First-principles data

| Formula | Space group | Case | Functional | Remark | E_surf [J/m2] |
|---|---|---|---|---|---|
| Mg3RhIn | Cmcm | (110) surface | r²SCAN | - | 1.03 |
| rhombohedral As1 Rh3 Se7 (10-10) | R3, #146 | - | r2SCAN+rVV10 | may be polar | 1.15 |
| hexagonal In1 Pd2 Sr1 (10-13) | P63/mmc, #194 | - | r²SCAN | - | 0.86 |
| Ti4Pb | I4/m | (310) surface | r²SCAN | - | 1.62 |
| hexagonal Cu4 Si2 Zr3 (20-21) | P-62m, #189 | - | r²SCAN | - | 2.01 |
| cubic Au4 Ba1 Sn12 (310) | Im-3, #204 | - | r²SCAN | - | 0.68 |
| monoclinic Cu8 Ge4 Mg4 N1 Te15 (210) | Cm, #8 | - | r²SCAN | - | 0.41 |
| tetragonal Au4 Sc1 Zr1 (110) | P4/mmm, #123 | - | r²SCAN | - | 1.25 |
| orthorhombic Bi1 Ca1 Li1 (101) | Pnma, #62 | - | r²SCAN | - | 0.70 |
| monoclinic Ba2 Si1 Te4 (010) | P21/m, #11 | - | r2SCAN+rVV10 | - | 0.36 |
| monoclinic Al1 I6 Sb1 (110) | P21/m, #11 | - | r2SCAN+rVV10 | - | 0.11 |
| monoclinic C3 Sc1 Ta2 (10-1) | C2/m, #12 | - | r²SCAN | - | 1.62 |
| orthorhombic Se2 Si1 (010) | Ibam, #72 | - | r2SCAN+rVV10 | - | 0.13 |
| orthorhombic Au5 Nd2 Zn5 (111) | Pmmm, #47 | - | r²SCAN | - | 1.14 |
| stannite CuZn2GaSe4 (102) | I-42m, #121 | - | r²SCAN | - | 0.45 |
| monoclinic Ge11 Hf1 N16 (010) | Pm, #6 | - | r²SCAN | - | 2.23 |